{"formula": "MgTeO4", "sg": "P21/c", "xc": "r²SCAN", "Mg RMS displacement per axis at 0 K [Å]": 0.051, "Te RMS displacement per axis at 0 K [Å]": 0.027, "O RMS displacement per axis at 0 K [Å]": 0.053}
{"formula": "barium rhodium oxide (Ba2RhO4)", "sg": "I41/acd", "xc": "r²SCAN", "Ba RMS displacement per axis at 0 K [Å]": 0.036, "Rh RMS displacement per axis at 0 K [Å]": 0.030, "O RMS displacement per axis at 0 K [Å]": 0.064}
{"formula": "magnesium iron germanide (MgFe6Ge6)", "sg": "P6/mmm", "xc": "r²SCAN", "Mg RMS displacement per axis at 0 K [Å]": 0.064, "Fe RMS displacement per axis at 0 K [Å]": 0.040, "Ge RMS displacement per axis at 0 K [Å]": 0.040}
{"formula": "barium titanium fluoride (BaTi2F10)", "sg": "C2/c", "xc": "r²SCAN", "Ba RMS displacement per axis at 0 K [Å]": 0.039, "Ti RMS displacement per axis at 0 K [Å]": 0.041, "F RMS displacement per axis at 0 K [Å]": 0.067}
{"formula": "Sr4N2S", "sg": "Cmcm", "xc": "r²SCAN", "Sr RMS displacement per axis at 0 K [Å]": 0.043, "N RMS displacement per axis at 0 K [Å]": 0.068, "S RMS displacement per axis at 0 K [Å]": 0.057}
{"formula": "Ba7Al(BO3)6", "sg": "R-3", "xc": "r²SCAN", "Ba RMS displacement per axis at 0 K [Å]": 0.040, "Al RMS displacement per axis at 0 K [Å]": 0.047, "B RMS displacement per axis at 0 K [Å]": 0.055, "O RMS displacement per axis at 0 K [Å]": 0.063}
{"formula": "aluminum chromium selenide (AlCrSe3)", "sg": "Pnma", "xc": "r²SCAN", "Al RMS displacement per axis at 0 K [Å]": 0.052, "Cr RMS displacement per axis at 0 K [Å]": 0.043, "Se RMS displacement per axis at 0 K [Å]": 0.043}
{"formula": "FeMnP4O12", "sg": "C2/c", "xc": "r2SCAN+U", "Mn RMS displacement per axis at 0 K [Å]": 0.045, "Fe RMS displacement per axis at 0 K [Å]": 0.043, "P RMS displacement per axis at 0 K [Å]": 0.042, "O RMS displacement per axis at 0 K [Å]": 0.062}
{"formula": "wurtzite GaAs", "sg": "P63mc", "xc": "r²SCAN", "Ga RMS displacement per axis at 0 K [Å]": 0.043, "As RMS displacement per axis at 0 K [Å]": 0.040}
{"formula": "ScAsO3", "sg": "C2/c", "xc": "r²SCAN", "Sc RMS displacement per axis at 0 K [Å]": 0.043, "As RMS displacement per axis at 0 K [Å]": 0.039, "O RMS displacement per axis at 0 K [Å]": 0.057}
{"formula": "NdTeF", "sg": "P4/nmm", "xc": "r²SCAN", "Nd RMS displacement per axis at 0 K [Å]": 0.035, "Te RMS displacement per axis at 0 K [Å]": 0.037, "F RMS displacement per axis at 0 K [Å]": 0.066}
{"formula": "thiospinel Rh2CoS4", "xc": "r²SCAN", "Co RMS displacement per axis at 0 K [Å]": 0.042, "Rh RMS displacement per axis at 0 K [Å]": 0.032, "S RMS displacement per axis at 0 K [Å]": 0.045}